Simulation summary

Task: estimate the DFT (PBEsol) result for NbVFe (P4/mmm) (1 + 1 superlattice).
Answer: DOS within ~0.4 eV of EF 0.994 states/eV per atom, spin polarization near EF 23.08 %, largest on-site spin moment 1.168 μB, MAE per atom (> 0 for easy axis) 0.004 meV per atom, MAE density (easy axis if positive) 0.051 MJ/m³ and element-resolved orbital moment for the most magnetic element 0.018 μB